Simulation summary

We ran r2SCAN ΔSCF on r2SCAN+rVV10 geometries on an S atom (in ClOS; bonded to O and Cl) of reacted SOCl2 (split into ClOS (on Si) and Cl (on Si)) on Si(111), with one H on each top Si atom (coverage 0.87 per nm²) (remark: not checked against measurements; other products may be lower) and found that its initial-state part of the S 2p3/2 BE shift, referenced to S bonded to O and 2 Cl in gaseous SOCl$_{2}$ is -2.96 eV.